First-principles data

[HSE06 on r2SCAN geometries] amorphous InZnO_x (In/Zn = 1/2), O atom (bonded to 1 In and 3 Zn; 2.93 Å from the defect) at interstitial H (charge -1; as a hydroxyl; nearest metals Zn at 2.7 Å, In at 2.7 Å, Zn at 2.8 Å, Zn at 3.1 Å and Zn at 3.1 Å) (remark: such values missed their lab check; a learned potential made the glass; it may ionize in a larger cell; metals trap two of the electrons, and in HSE06 such forms are almost never as stable as charge +1; includes a lasting rearrangement of the glass): ¹⁷O quadrupolar coupling constant C_Q = 2.11 MHz